At the r²SCAN level, Nb (Im-3m) (+2% biaxial strain in the (001) plane, other dimensions held) shows a DOS near EF (about ±0.2 eV) of 1.520 states/eV per atom, an average band velocity magnitude at EF of 5.555 10⁵ m/s and a mean in-plane stress σ∥ (positive = tensile) of 7.215 GPa.